First-principles data

## YAl3N4 (Cm), at 600 K
DFT-r2SCAN results
frequency below which heat is carried (50%): 114 cm-1
frequency below which heat is carried (90%): 345 cm-1